Compound; Case; Theory; r2SCAN+U bandgap with 4f electrons treated as valence [eV]
orthorhombic perovskite terbium orthoferrite; U: 5, valence: 3; r2SCAN+U, with Tb³⁺ and U = 5 eV; 1.63